crystal & symmetry & functional & excess enthalpy over a mechanical mixture of P321 ZrSiO4 and P321 TiSiO4 [meV atom⁻¹] \\
\hline
ZrTiSi2O8 & P3 & RPBE & -5.003 \\